Computed values

According to BEEF-vdW on rev-vdW-DF2 geometries, an ordered monolayer of the phosphonic acid C11H25O4P (R-PO(OH)2 → RPO3H* + H*, R = 11-hydroxyundecyl, H* on a surface anion) on clean AlN(101̄0) surface (3.24 × 10¹⁴ molecules/cm², 1 per cell) (remark: not checked against measurements; protons moved, so the layer isn't quite the equation's product) has a reaction energy per molecule (from the uncoated surface and the gas, negative if favourable) of -7.03 eV.